With GFN1-xTB (tight binding), we obtain for a sheet of Zr$_3$SeS$_5$ (remark: doubtful: the cell and its end members may not have kept one structure) a mixing enthalpy ΔH$_{mix}$ with respect to ZrSe$_2$ and ZrS$_2$ in the same 2D structure of -10.73 meV per atom.